With optB88-vdW, we obtain for tetragonal MoZrN2 [P4/mmm, #123] (remark: doubtful) a mean Fermi velocity of 4.646 10⁵ m/s.

Calculations on Sr2Rh4NiP3 [P-4m2] with r²SCAN yield a density of states within about 0.2 eV of the Fermi level of 0.558 states/eV per atom, a spin polarisation near the Fermi level of 1.76 % and a largest spin moment on one atom of 0.584 μB.

Calculations on cubic AlAu2Y [Fm-3m, #225] with TM (remark: doubtful) yield a mean Fermi velocity of 7.887 10⁵ m/s.

Calculations on hexagonal Mn2Ge [P6_3/mmc, #194] ([0001] axis strained by -3%, remaining dimensions unchanged) with GGA-PBEsol yield a density of states within about 0.2 eV of the Fermi level of 1.005 states/eV per atom, a spin polarisation near the Fermi level of -12.49 %, a largest spin moment on one atom of 1.895 μB, an energy relative to the unstrained cell of 12.77 meV/atom and a uniaxial stress, positive in tension of -10.56 GPa.